First-principles data

crystal; space group; functional; remark; volume per atom [Å3/atom]
YCu5Sb; P4/mmm; r2SCAN; doubtful: it relaxed to a cell whose proportions differ from the given one's by over 8%; 17
LiGaF4; Cmmm; r2SCAN; -; 10